Simulation summary

amorphous HfSiO4, reaction Si-O + H2S → Si-SH + H-O of one molecule with one Si-O bond, at one 1.66 Å bond picked as typical, with the attacked Si bonded to 4 O, and the leaving O to 1 Si and 2 Hf at angles of 100° and 101° to the bond
functional: r2SCAN+rVV10
remark: this method missed its lab check on reaction energies; a learned potential made the glass; other bonds change too; the search is unsure in glasses with a metal
Gibbs energy of reaction ΔrG (25 °C, all partial pressures 1 bar): 2.05 eV
Gibbs energy of reaction ΔrG (400 °C, all partial pressures 1 bar): 2.68 eV
Gibbs energy of reaction ΔrG (900 °C, all partial pressures 1 bar): 3.48 eV

non-crystalline Ta3N5, reaction Ta-N + CH3OH → Ta-OCH3 + H-N of one molecule with one Ta-N bond, one bond chosen for a low-lying TS, d(Ta–N) = 1.98 Å, ∠Ta–N–Ta = 95° and 159° from this bond, 5 N on the attacked Ta, 3 Ta on the leaving N
functional: r2SCAN+rVV10
remark: this method missed its lab check on reaction energies; a learned potential made the glass; the search is unsure in glasses with a metal; the attacked bond doesn't fully break
Gibbs energy of reaction ΔrG (25 °C, all partial pressures 1 bar): 1.20 eV
Gibbs energy of reaction ΔrG (400 °C, all partial pressures 1 bar): 1.95 eV
Gibbs energy of reaction ΔrG (900 °C, all partial pressures 1 bar): 2.91 eV